r2SCAN+rVV10 gives the band of the skeletal bend at N bonded to two C and Hf (mixed with the skeletal bend at Hf bonded to five N; the higher in wavenumber of 2 such; 2 modes per cell) at the reacting site after the step N-H* + Hf(NEtMe)4 → N-Hf(NEtMe)3* + HNEtMe on α-cristobalite SiO2(101) at a coverage of 4.9 NH2 nm⁻² (1.6 nm² cell) (remark: such values missed their lab check in r2SCAN+rVV10; one of several forms of this termination; the product may have lower forms) a harmonic freq. (intensity-weighted avg.) of 423 cm-1 and a harmonic wavenumber ν̃ of the deuterated analogue (D instead of H) of 369 cm-1.
r2SCAN+rVV10 gives a loss peak (mostly the Si-H stretch of SiH2 bonded to two Si) in the infrared difference spectrum (after less before, reacting groups only, field normal to the surface, 20 cm-1 line width) of the step Cl* + H* → HCl(g) (with one atom from each of two neighbouring top atoms that aren't dimerised (SiH-Cl and SiH-H); each site atom also has an outer H) on Si(001)-(2×1) surface terminated with hydrogen except at the reaction site (2.4 nm² cell) (remark: the product may have lower forms) a band position (harmonic approximation) of 2234 cm-1.